formula, symmetry, case, experiment, theory, computed band gap [eV]
Ti2Si3C5, P3m1, -, -, DFT (r2SCAN), 1.5
SiC (silicon carbide), No. 194, "ε_[11-20] = +1%, uniaxial", "unstrained SiC (21R): band gap = 2.85 eV (4 K, indirect, exciton energy gap (exciton binding energy not added))", DFT (PBEsol), 0.0
Al9Cu2Ni2Ti2, No. 156, +2.25% shear deformation between [0001] and [11-20], -, DFT (r2SCAN), 0.0
VLiCs2S4, No. 70, -, -, hybrid DFT (HSE06), 2.6